First-principles data

compound	case	theory	remark	binding energy Eb of the selenium 3d5/2 level with respect to the vacuum level of the surface without adsorbates (calibrated to one measured line) [eV]
hydroxylated (-111) surface of monoclinic ZrO2 with 4.5 bridging OH groups per nm²	Se atom (in HSe; bonded to H, and to Zr of the surface; accepting 2 H bonds from O) of reacted H2Se (split into HSe (on Zr) and H (on O)), adsorbed at an areal density of 0.75/nm²	PBEsol ΔSCF on r2SCAN+rVV10 geometries	its lab check passed, but had no case like this; its calibration, in a metal, may not carry over; other products may be lower	58.67
clean m-HfO2(-111)	Se atom (in HSe; bonded to H, and to 2 Hf of the surface) of reacted H2Se (split into HSe (on Hf) and H (on O)), adsorbed at an areal density of 0.76/nm²	r2SCAN ΔSCF on r2SCAN+rVV10 geometries	its lab check passed, but had no case like this; its calibration, in a metal, may not carry over; other products may be lower	59.50